Simulation summary

Q: What does r2SCAN+rVV10 give for RbLiPm2Se4 (Cmcm)?
A: The effective mass of electrons is 0.53 mₑ.

Task: estimate the r2SCAN+rVV10 result for rhombohedral Pt$_2$FrS$_3$ (R-3m).
Answer: effective mass of electrons 0.55 mₑ

Task: estimate the r2SCAN+U result for monoclinic In$_2$Mn$_3$Sb$_3$O$_{14}$ (C2/m).
Answer: effective mass of electrons 0.30 mₑ

Task: estimate the r2SCAN+rVV10 result for trigonal YLaGeCl$_2$ (P3m1).
Answer: effective mass of electrons 0.39 mₑ

Q: What does r2SCAN+U give for monoclinic MnCd$_2$SbO$_6$ (C2/m)?
A: The effective mass of electrons is 2.80 mₑ.

Q: What does r2SCAN+rVV10 give for Cs2LiScAs2 (Ibam)?
A: The effective mass of electrons is 0.66 mₑ.

Q: What does r2SCAN give for monoclinic NaPtS$_2$O$_8$ (C2/m)?
A: The effective mass of electrons is 3.70 mₑ.

Q: What does r2SCAN+U give for Sr2CrWO6 (I4/mmm)?
A: The effective mass of electrons is 2.10 mₑ.